* SiO2 (silicon(IV) oxide) in I4_1/amd: WC total energy with respect to the C2 structure -18.04 meV atom⁻¹